orthorhombic CoZn (Pmmn), using the PdZn cell parameters; vdW-DF-cx; density of states within about 0.2 eV of the Fermi energy 0.935 states/eV per atom; mean Fermi velocity ⟨v_F⟩ 2.711 10⁵ m/s; spin polarisation of the electronic states near the Fermi level -59.21 %; maximum local spin moment 1.537 Bohr magnetons
cubic ordered Sc0.75In0.25N (Pm-3m), +2% isotropic strain within the (001) plane; GGA-PBEsol; crystal density 5.335 g/cm³; average nearest-neighbour interatomic distance 2.234 angstrom; distance from nitrogen to the closest atom in its first coordination shell 2.234 angstrom; longest N–neighbour distance in the first coordination sphere 2.307 angstrom; lattice strain Δd/d_0 of the (001) planes -1.221 %
trigonal Eu2MnH6 (P-3m1); MACE-MPA-0 (machine-learned potential); C44 30.37 GPa; Poisson's ratio ν_H in the Hill approximation 0.174; longitudinal wave speed c_L in a polycrystal 3.764 km s⁻¹; v_t (polycrystal) 2.364 km s⁻¹; θ_D from the mean sound velocity 356.5 K
Ga2B4N5As (P3m1); r2SCAN+rVV10; formation energy 0.02 eV atom⁻¹
tetragonal La2FeIr4Sn3 (P-4m2); HSE06; magnetization M 0.31 μB/atom
rhombohedral Ti2CoNiSi2 (R3m); PBEsol+DMFT; largest long-lived d-shell local moment in the paramagnetic state 0.146 Bohr magnetons; largest instantaneous d-electron local moment 1.623 Bohr magnetons; effective mass enhancement 1.144
tetragonal Hf2TaWCr8 (P-4m2); r²SCAN; V/N 13.9 Å³ per atom
monoclinic Cs2H2Te (C2/c); HSE06; average electron effective mass 0.57 mₑ